Calculated properties

Compound; System; Functional; Remark; net charge on Hf from ground-state IAO population analysis [e]
amorphous HfO2 on amorphous SiO2; "Hf atom (bonded to 7 O at 1.96 to 2.40 Å; bonded to the added O; 0.1 Å into the amorphous SiO2 from the interface) at interstitial O (charge -2; 1.4 Å into the amorphous SiO2 from the interface) in a stack"; DFT-HSE06; "one small model of the interface; includes a wider rearrangement of the stack"; 1.61
a-HfO2 on a-InGaZnO4; "Hf atom (bonded to 7 O at 1.99 to 2.43 Å; 4.0 Å from the defect's centre; 0.4 Å into the amorphous HfO2 from the interface) at a Ga vacancy with added 2 H (charge +2; spin moment 1 μB; 2.3 Å into the amorphous InGaZnO4 from the interface) in a stack"; DFT-HSE06; "one small model of the interface; includes a wider rearrangement of the stack; atoms move off their sites"; 1.58
amorphous HfO2 on amorphous Al2O3; "Hf atom (bonded to 7 O at 2.02 to 2.36 Å; 1.7 Å from the defect's centre; 0.6 Å into the amorphous HfO2 from the interface) at an O vacancy (charge +2; 0.5 Å into the amorphous HfO2 from the interface) in a stack"; DFT-HSE06; "one small model of the interface; includes a wider rearrangement of the stack; atoms move off their sites"; 1.59
amorphous HfO2 on amorphous InGaZn4O7; "Hf atom (bonded to 5 O at 2.02 to 2.31 Å and 1 Ga at 3.13 Å; 2.0 Å from the defect's centre; 0.3 Å into the amorphous HfO2 from the interface) at an O vacancy (charge 0; 0.6 Å into the amorphous InGaZn4O7 from the interface) in a stack"; DFT-HSE06; one small model of the interface; 1.38